Simulation summary

rigid-ion Morse (force field) run on ordered Mg0.375Zn0.625O (Pm), +2% uniaxial strain along [001] finished: strain energy E_s = 1.548 meV atom⁻¹, longitudinal stress in uniaxial tension (+) or compression (−) = 2.142 GPa
SevenNet-l3i5 (machine-learned potential) run on HfGeW2O10 (Pmm2), -1% biaxial strain in the (001) plane finished: strain energy E_s = 3.644 meV atom⁻¹, average in-plane stress (tensile positive) = -4.509 GPa
DFT (PBEsol) run on zinc metasilicate (Cm), +2% uniaxial strain along [001], other dimensions held finished: strain energy E_s = 2.255 meV atom⁻¹, longitudinal stress in uniaxial tension (+) or compression (−) = 3.469 GPa
PET-OMat-S (machine-learned potential) run on zincblende zinc monoxide, +3% biaxial strain in the (111) plane finished: strain energy E_s = 15.80 meV atom⁻¹, average in-plane stress (tensile positive) = 6.679 GPa
r²SCAN+D3(BJ) run on BiSbSeTe2 (C2/m), +0.8% biaxial strain in the (100) plane finished: strain energy E_s = 0.986 meV atom⁻¹, average in-plane stress (tensile positive) = 0.624 GPa
SCAN run on cubic disilver oxide (Pn-3m), -1.5% biaxial strain in the (001) plane finished: strain energy E_s = 1.210 meV atom⁻¹, average in-plane stress (tensile positive) = -0.548 GPa
DFT (PBEsol) run on cubic perovskite caesium lead bromide, -2.4% uniaxial strain along [111], other dimensions held finished: strain energy E_s = 2.187 meV atom⁻¹, longitudinal stress in uniaxial tension (+) or compression (−) = -0.682 GPa
MACE-MPA-0 (machine-learned potential) run on ordered InP0.5As0.5 (P-4m2), +4.5% shear strain between [110] and [001] finished: strain energy E_s = 6.076 meV atom⁻¹, shear component of the stress tensor = 1.542 GPa
PET-OMat-S (machine-learned potential) run on CuZn3O4 (C2/m), -1.5% biaxial strain in the (001) plane, other dimensions held finished: strain energy E_s = 5.491 meV atom⁻¹, average in-plane stress (tensile positive) = -5.953 GPa
DFT (PBEsol) run on sodium sulfhydrate (P2_1/m), +5.4% shear strain between [001] and [010] finished: strain energy E_s = 1.014 meV atom⁻¹, shear component of the stress tensor = 0.379 GPa
PET-OMat-S (machine-learned potential) run on ReSb4 (P-1), +1% biaxial strain in the (100) plane finished: strain energy E_s = 2.283 meV atom⁻¹, average in-plane stress (tensile positive) = 1.349 GPa
rSCAN run on ordered AlP0.25As0.5Sb0.25 (Pmm2), +1.6% uniaxial strain along [100] finished: strain energy E_s = 2.065 meV atom⁻¹, longitudinal stress in uniaxial tension (+) or compression (−) = 1.745 GPa
DFT (PBEsol) run on strontium lanthanum gallate (I4mm), -1% biaxial strain in the (100) plane finished: strain energy E_s = 2.586 meV atom⁻¹, average in-plane stress (tensile positive) = -2.984 GPa
LAK run on wurtzite CdSe (P63mc), -3% uniaxial strain along [0001] finished: strain energy E_s = 4.846 meV atom⁻¹, longitudinal stress in uniaxial tension (+) or compression (−) = -1.704 GPa
PBE+D4 run on tridymite-type aluminium orthophosphate (P6_3mc), +2.4% biaxial strain in the (0001) plane, other dimensions held finished: strain energy E_s = 16.69 meV atom⁻¹, average in-plane stress (tensile positive) = 5.943 GPa
r2SCAN meta-GGA run on HgZnSe2 (P3m1), +1% biaxial strain in the (0001) plane finished: strain energy E_s = 1.415 meV atom⁻¹, average in-plane stress (tensile positive) = 0.902 GPa